Simulation summary

According to r2SCAN, In8GaBi2 in Immm has a reflectance (450 nm) of 81 %, a reflectance (550 nm) of 82 %, a reflectance (633 nm) of 84 % and a reflectance (650 nm) of 84 %. According to r2SCAN, Zr4AgIn5 in P4/mmm has a reflectance (450 nm) of 50 %, a reflectance (550 nm) of 49 %, a reflectance (633 nm) of 51 % and a reflectance (650 nm) of 51 %. At the r2SCAN level, Rh3PtSi2 in Pmc21 shows a reflectance (450 nm) of 49 %, a reflectance (550 nm) of 52 %, a reflectance (633 nm) of 53 % and a reflectance (650 nm) of 53 %. At the r2SCAN level, SrMg7Zn5 in Imm2 shows a reflectance (450 nm) of 78 %, a reflectance (550 nm) of 79 %, a reflectance (633 nm) of 79 % and a reflectance (650 nm) of 80 %. According to r2SCAN+rVV10, Au3Bi5Sb in P31m has a reflectance (450 nm) of 83 %, a reflectance (550 nm) of 83 %, a reflectance (633 nm) of 80 % and a reflectance (650 nm) of 81 %. According to r2SCAN+rVV10, BiIn2SnTe4 in P2/m has a reflectance (450 nm) of 65 %, a reflectance (550 nm) of 66 %, a reflectance (633 nm) of 69 % and a reflectance (650 nm) of 68 %. According to r2SCAN+rVV10, BaCaPdAl in R3m has a reflectance (450 nm) of 55 %, a reflectance (550 nm) of 64 %, a reflectance (633 nm) of 69 % and a reflectance (650 nm) of 70 %. At the r2SCAN+rVV10 level, Sr4Pt in Cmce shows a reflectance (450 nm) of 53 %, a reflectance (550 nm) of 63 %, a reflectance (633 nm) of 63 % and a reflectance (650 nm) of 64 %. According to r2SCAN, Cu4Sb in I4/m has a reflectance (450 nm) of 59 %, a reflectance (550 nm) of 66 %, a reflectance (633 nm) of 66 % and a reflectance (650 nm) of 66 %. At the r2SCAN level, V5Cr in Cmmm shows a reflectance (450 nm) of 53 %, a reflectance (550 nm) of 54 %, a reflectance (633 nm) of 53 % and a reflectance (650 nm) of 53 %. At the r2SCAN level, Hf2CoIn in C2/m shows a reflectance (450 nm) of 46 %, a reflectance (550 nm) of 48 %, a reflectance (633 nm) of 53 % and a reflectance (650 nm) of 54 %. At the r2SCAN level, PdGaSi in F-43m shows a reflectance (450 nm) of 56 %, a reflectance (550 nm) of 44 %, a reflectance (633 nm) of 52 % and a reflectance (650 nm) of 53 %. According to r2SCAN, TaV2Mo6 in P-1 has a reflectance (450 nm) of 57 %, a reflectance (550 nm) of 59 %, a reflectance (633 nm) of 61 % and a reflectance (650 nm) of 61 %. At the r2SCAN level, Tc2C in P63/mmc shows a reflectance (450 nm) of 63 %, a reflectance (550 nm) of 61 %, a reflectance (633 nm) of 54 % and a reflectance (650 nm) of 53 %. At the r2SCAN level, η-Ti3NiAl2N shows a reflectance (450 nm) of 46 %, a reflectance (550 nm) of 47 %, a reflectance (633 nm) of 52 % and a reflectance (650 nm) of 54 %. According to r2SCAN, YRhC2 in Amm2 has a reflectance (450 nm) of 36 %, a reflectance (550 nm) of 38 %, a reflectance (633 nm) of 41 % and a reflectance (650 nm) of 41 %. According to r2SCAN, TiPt9Ga2 in P4/mmm has a reflectance (450 nm) of 63 %, a reflectance (550 nm) of 63 %, a reflectance (633 nm) of 60 % and a reflectance (650 nm) of 60 %. At the r2SCAN level, CaTiPt in P4/nmm shows a reflectance (450 nm) of 34 %, a reflectance (550 nm) of 41 %, a reflectance (633 nm) of 51 % and a reflectance (650 nm) of 51 %. At the r2SCAN level, Ta2Nb3B6 in Cmmm shows a reflectance (450 nm) of 47 %, a reflectance (550 nm) of 52 %, a reflectance (633 nm) of 55 % and a reflectance (650 nm) of 56 %. At the r2SCAN level, Mg2Ir3In in Cmmm shows a reflectance (450 nm) of 50 %, a reflectance (550 nm) of 50 %, a reflectance (633 nm) of 51 % and a reflectance (650 nm) of 50 %. At the r2SCAN level, Y2Rh2In3 in C2/m shows a reflectance (450 nm) of 50 %, a reflectance (550 nm) of 45 %, a reflectance (633 nm) of 46 % and a reflectance (650 nm) of 48 %. At the r2SCAN level, LaY3P4 in Cmmm shows a reflectance (450 nm) of 34 %, a reflectance (550 nm) of 33 %, a reflectance (633 nm) of 35 % and a reflectance (650 nm) of 36 %. According to r2SCAN+rVV10, Cs2RbTl2Br7 in I4/mmm has a reflectance (450 nm) of 9 %, a reflectance (550 nm) of 13 %, a reflectance (633 nm) of 10 % and a reflectance (650 nm) of 9 %. According to r2SCAN, LaPdAuAl2 in P4/nmm has a reflectance (450 nm) of 49 %, a reflectance (550 nm) of 51 %, a reflectance (633 nm) of 58 % and a reflectance (650 nm) of 59 %.